r2SCAN run on zirconium nitride (Fm-3m), carbon on a nitrogen site at a coherent twin boundary on (111) passing through the cation plane finished: Bader charge on C at the site closest to the fault plane = -2.16 e, nearest-neighbor distance of C on the site nearest the fault plane = 2.25 Å, net atomic charge of C from Bader analysis, far from the fault = -2.22 e, nearest-neighbor distance of C far from the fault = 2.279 Å, relaxation volume far from the fault = 2.0 Å^3
r2SCAN on r2SCAN+rVV10 geometries run on hexagonal La2O3(0001) hydroxylated to 10.0 OH groups/nm², C atom (in C2H3O2; bonded to 2 O and C) of reacted acetic acid (split into C2H3O2 (on La) and H (on O)), coverage 0.83 per nm² (remark: one of several forms of this termination; the surface is metastable, as it has a lower form; other products may be lower) finished: Bader charge on C in the ground state = 1.69 e
RPBE on rescaled PBEsol geometries run on cobalt (P6_3/mmc), (2-1-10)-oriented surface, unreconstructed, terrace ending in a close pair of planes, vicinal to (10-10), second lowest-energy edge termination in PBEsol, whose least coordinated atom is Co with 5 neighbours (remark: not checked against measurements) finished: surface energy γ = 2.56 J/m²; vs experiment: Co (Fm-3m): mean surface energy 1.95 J/m² (solid at melting point)
RPBE on r2SCAN+rVV10 geometries run on zero-bias MIM junction of FE Hf0.5Zr0.5O2(001) (Pca2_1) with Mo(110) on both sides, 8 cation planes thick, ordered alloy, bcc Mo strained to fit the film, abrupt single-domain model, polarization counted from cubic fluorite, with Ti in place of all the outermost cations at its top interface, polarized away from the top interface (remark: not checked against measurements) finished: normal component of the electric field within the film (negative if directed against the polarisation) = 2.2 MV/cm
HSE06 run on baddeleyite-type hafnium oxide, sulfur-fluorine pair (S_{O}–F_{i}), charge 0, spin 1/2, on the O site with 3 Hf at a mean 2.08 Å, about C1 symmetry, nucleus: Hf with 6 O at 2.12 to 2.31 Å, 1 F at 2.24 Å and 1 S at 2.45 Å, 2.45 Å from the atom with the most spin (remark: this charge is never the stable one; the isotropic part lacks core polarization) finished: ¹⁷⁷Hf principal hyperfine coupling constant (smallest in magnitude) = 13.6 MHz, hafnium-177 hyperfine interaction tensor eigenvalue with the middle absolute value = 14.4 MHz, hafnium-177 hyperfine interaction tensor eigenvalue farthest from zero = 21.0 MHz
PBEsol ΔSCF on r2SCAN+rVV10 geometries run on fluorinated wurtzite ZnO(10-10) with 11.9 F per nm², Cl atom (bonded to Mo) of intact adsorbed MoO2Cl2, coverage 0.75 per nm² (remark: its lab check passed, but had no case like this; the surface is metastable, as it has a lower form; partly dissociated, with a bond stretched by over 18%; at best metastable, as a reacted form is lower; a bond of the surface opens) finished: binding energy Eb of the chlorine 2p3/2 level with respect to the vacuum level of the surface without adsorbates (calibrated to one measured line) = 204.99 eV
r2SCAN molecular dynamics run on chlorinated rutile TiO2(110), with 2.6 terminal Cl and 2.6 bridging Cl per nm², recoil ejection of TiCl from the surface, kick along the outward normal to the group TiCl as a whole, which has 5 Ti-O bonds to the surface and whose Ti lies 2.21 Å below the highest atom, 1.15 nm² cell at 0 K, one trajectory after a recoil of 23.34 eV finished: height gain of the TiCl after 71.56 fs = 3.54 Å, height gain of the TiCl after 88.51 fs = 4.00 Å, height gain of the TiCl after 110.74 fs = 4.54 Å, height gain of the TiCl after 132.77 fs = 5.02 Å, height gain of the TiCl after 159.53 fs = 5.55 Å
DD-PBE0 on HSE06 geometries run on beta-Ga2O3 (C2/m), Ca on Ga's site next to Ge on Ga's site, charge +1, spin 1/2, on the Ga site with 4 O at a mean 1.84 Å and the Ga site with 6 O at a mean 2.00 Å, about C1 symmetry, nucleus: Ga with 6 O at 1.93 to 2.07 Å, 2.07 Å from the atom with the most spin finished: ⁶⁹Ga nuclear quadrupole coupling eQV_zz/h = 15.1 MHz, Voronoi spin population of the atom = -0.005 electrons
G0W0@ωB97X-D3(BJ)//ωB97X-D3(BJ) run on gaseous IrCl, name: iridium monochloride (remark: not checked against measurements) finished: binding energy of occupied level 7 counted down from the HOMO, degenerate levels counted once = 10.2 eV, binding energy of occupied level 8 counted down from the HOMO, degenerate levels counted once = 10.8 eV, binding energy of occupied level 9 counted down from the HOMO, degenerate levels counted once = 11.6 eV, binding energy of occupied level 10 counted down from the HOMO, degenerate levels counted once = 12.1 eV, binding energy of occupied level 11 counted down from the HOMO, degenerate levels counted once = 12.5 eV, binding energy of occupied level 12 counted down from the HOMO, degenerate levels counted once = 12.7 eV
r2SCAN on r2SCAN+rVV10 geometries run on bare (100) face of MgO, surface Mg atom (bonded to 5 O, and to C of the adsorbate; level with the adsorbate-free surface's top heavy atom) beside intact adsorbed hexafluoroacetylacetone (enol), coverage 0.71 per nm² (remark: at best metastable, as a reacted form is lower; a bond of the surface opens) finished: Bader charge on Mg in the ground state = 1.67 e, Bader charge of Mg with the core hole (hole charge included) = 2.24 e
PBEsol ΔSCF on r2SCAN+rVV10 geometries run on (101)-oriented α-cristobalite SiO2 with a single-silanol surface concentration of 4.9 × 10¹⁴ cm⁻², O atom (in CHFeO2; bonded to C and Fe; accepting an H bond from O; one of 2 alike) of the adsorbed product of the step O-Fe(C5H5)* + HCOOH → O-Fe(O2CH)* + CpH (earlier: FeCp2 binds at O-H and loses Cp as CpH), coverage 0.61 per nm² (remark: its lab check passed, but had no case like this; the product may have lower forms; less sure, as electrons probably drifted into a level that the hole pulls down) finished: binding energy Eb of the oxygen 1s level with respect to the vacuum level of the surface without adsorbates (calibrated to one measured line) = 538.11 eV, EB(O 1s) − EB(substrate O 1s) = 0.16 eV
r2SCAN run on 3C-SiC (F-43m), Au on Si's site, net spin 2 μB at charge +1 and 3 μB at charge 0 finished: ΔQ in the one-dimensional configuration coordinate diagram (+1/0) = 0.59 amu^½ Å, peak atomic displacement for the +1/0 charge-state pair = 0.04 Å
r2SCAN run on ordered Hf0.5Zr0.5O2 (Pc), lanthanum-strontium pair (La_{Zr}–Sr_{Hf}), polar orthorhombic phase, Hf and Zr in alternate (001) planes, charge -1 finished: net atomic charge from Bader analysis for one O atom 1.7 Å from the center of the defect = -0.76 e, net atomic charge from Bader analysis for one O atom 1.9 Å from the center of the defect = -1.34 e, net atomic charge from Bader analysis for one O atom 2.3 Å from the center of the defect = -1.30 e, net atomic charge from Bader analysis for one O atom 2.8 Å from the center of the defect = -1.33 e, mean Bader charge on 2 O atoms at 3.0 Å from the defect centre = -1.31 e, net atomic charge from Bader analysis for one O atom 3.1 Å from the center of the defect = -0.74 e
r2SCAN+rVV10 run on clean Si(001)-(2×1) surface, reaction GeH3C4H9(g) → GeH2C4H9* + H* (dissociative adsorption) at neighbouring atoms of two dimers in one row (bare Si and bare Si), 2.36 nm² cell (remark: so low a frequency is only rough) finished: lower bound on the magnitude of the unstable-mode frequency at the transition state = 98 cm^-1
harmonic transition-state theory on rev-vdW-DF2 run on reaction Ti(N(CH3)2)2Cl2* + SiCl3* → Ti(N(CH3)2)2Cl* + SiCl4* on Si-terminated C49-TiSi2(021) (axes a < c < b) (remark: this method missed its lab check on barriers; further bonds break past the saddle) finished: log10 of the forward rate constant in site⁻¹ s⁻¹ at 200 °C and unit coverages = 0.5, log10 of the forward rate constant in site⁻¹ s⁻¹ at 300 °C and unit coverages = 2.7, log10 of the forward rate constant in site⁻¹ s⁻¹ at 400 °C and unit coverages = 4.3, log₁₀(k_−1/s⁻¹), reverse step, per site with θ = 1 for each reacting adsorbate, T = 300 °C = 9.8
rev-vdW-DF2 run on clean Ni(111) single-crystal surface, ordered monolayer of the phosphonic acid C12H27O3P (R-PO(OH)2 → RPO3* + H2, R = dodecyl), 4.81 molecules per nm², 1 per cell (remark: this kind of calculation missed its lab check; such changes were mostly too negative) finished: work-function modification Δϕ due to the coating = -1.23 eV
HSE06 on r2SCAN geometries run on amorphous gallium zinc oxide with an atomic Ga:Zn ratio of 1:2, O atom (bonded to 2 Ga and 1 Zn; 2.87 Å from the defect) at an O vacancy holding one H (charge -1; as H on metal; the missing O was bonded to 1 Ga and 2 Zn; nearest metals Zn at 1.5 Å, Ga at 1.6 Å, Zn at 1.9 Å, Ga at 3.2 Å and Zn at 3.2 Å) (remark: such values missed their lab check; a learned potential made the glass; metals trap two of the electrons, and in HSE06 such forms are almost never as stable as charge +1) finished: C_Q(¹⁷O) = 4.07 MHz
HSE06 run on wurtzite aluminum nitride, calcium-zirconium pair (Ca_{Al}–Zr_{Al}), charge -1, spin 1/2, about Cs symmetry, nucleus: Zr with 5 N at 2.07 to 2.73 Å, part of the defect and with the most spin (remark: hardly checked against measurements for such a metal; the orbital term is left out, and may be large; the isotropic part lacks core polarization) finished: axial hyperfine parameter b of ⁹¹Zr (defined by A∥ = a + 2b) = -12.1 MHz
HSE06 run on α-Al2O3 (R-3c), Ca on Al's site next to Ca on Al's site, in its lowest form at each charge (remark: the pair may not be bound; not checked against measurements) finished: min eig(Pij), elastic dipole tensor, q = -2, EF − E_VBM = 0 (positive for expansion) = 19.1 eV, intermediate principal value of the elastic dipole tensor (positive = expansive) for charge state -2, Fermi level at the VBM = 51.3 eV, largest elastic dipole eigenvalue at charge -2, Fermi energy at the valence-band maximum (positive if the lattice expands) = 54.4 eV
r2SCAN run on an O vacancy with added 2 H near the interface of SiO2 on the polar faces of GaN, 0.7 Å into the amorphous SiO2 from interface 1, the Ga face, (0001), of GaN against SiO2 (remark: one site in one model; shallow levels aren't counted) finished: q(EF = E_VBM), GaN = 2 e, charge state with the lowest formation energy for EF at the CBM of GaN = 0.00 e
harmonic transition-state theory on r2SCAN+rVV10//rev-vdW-DF2 run on loss of one H atom from adsorbed N2H4 to the Mo(321) surface, leaving NH2NH* and H*, at a CH2CHCH2 precoverage of 2.7 per nm², 1.11 nm² cell (remark: the same calculation in rev-vdW-DF2 missed its lab check on clean surfaces' barriers; any barrier to entering the layer is left out) finished: log10 of the reactive sticking coefficient at 300 °C, neglecting site blocking by the layer = 0.0
r2SCAN run on a Ge dangling bond (backed by three Ge) with added H near the interface of GeO2 on Ge(001), 1.4 Å into the Ge from interface 2 (remark: one site in one model; a lower structure may be missing; not checked against measurements) finished: ΔE_pass (molecular H2 reference, EF at Ge midgap, negative if exothermic) = -0.29 eV
r2SCAN+rVV10 run on bare W(110) following bromine adsorption, 4.7 × 10¹⁴ cm⁻² Br added, 0.85 nm² cell finished: number of broken back bonds per cell = 0
PBEsol run on Ru(0001) with 0.25 ML of O in hcp hollows, (2×2), band of the antisymmetric deformation of CH3 bonded to Al and Ru (the lower in wavenumber of 2 such; one mode per cell) at the reacting site after the step AlMe3 → AlMe2* + Me*, 1.0 nm² cell (remark: such values missed their lab check in r2SCAN+rVV10; the product may have lower forms) finished: harmonic frequency = 1277 cm^-1